Simulation summary

- Fr2TeS2 [Cmc21], (110) surface, 12.8 Å film: r2SCAN ionization energy 3.65 eV
- In2GaAs2Sb [I-4m2], (100) slab, 4.3-Å-thick slab: HSEsol ionization energy 5.13 eV
- Al2PAs [I-42d], (110) surface, 5.9 Å film: HISS ionization energy 6.17 eV
- ordered In0.75Ga0.25P0.25Sb0.75 [R3m], (11-20) slab, 4.4-Å-thick slab: r2SCAN ionization energy 5.16 eV
- ordered Mg0.5Zn0.5O [P4/nmm], (100) slab, 9.0-Å-thick slab: LDA ionization energy 5.05 eV
- sodium magnesium aluminum sulfide (NaMg2AlS4) [I-42m], (100) slab, 15.0-Å-thick slab: r²SCAN+rVV10 ionization energy 6.34 eV
- strontium magnesium hydride (SrMgH4) [Cmc21], (010) slab, 6.6-Å-thick slab: PBEsol+D3(BJ) ionization energy 5.22 eV
- strontium osmium oxide (SrOs2O6) [P-31m], (11-20) slab, 10.6-Å-thick slab: HISS+SOC (remark: doubtful: the cells may differ in a second way, such as a distortion that only some of them made, so their differences needn't come from the stated change) ionization energy 4.99 eV
- lithium thorium bromide (Li2ThBr6) [P-31m], 2D form, 1 ML: MVS ionization energy 8.19 eV
- ordered GaTe0.5S0.5, neutral sulfur vacancy in a sheet, 32-site supercell: N12 ionization energy 5.00 eV
- barium niobium oxide (Ba2Nb2O7) [C2/m], (110) slab, 12.4-Å-thick slab: HISS+SOC ionization energy 7.77 eV
- ordered Ga0.4Al0.6As0.2Sb0.8 [Cm], (010) slab, 4.3-Å-thick slab: LDA ionization energy 5.29 eV
- indium(III) sulfide (In2S3) [P21/m], (100) slab, 12.4-Å-thick slab: r2SCAN ionization energy 7.08 eV
- BeH2 [I-42d], (110) surface, 13.9 Å film: r2SCAN ionization energy 7.90 eV
- BaGeAs2 [I-42d], (110) slab, 10.5-Å-thick slab: r²SCAN+D3(BJ)-ATM ionization energy 4.15 eV
- yttrium lutetium oxide (YLuO3) [R-3], (0001) slab, 5.0-Å-thick slab: HISS ionization energy 4.53 eV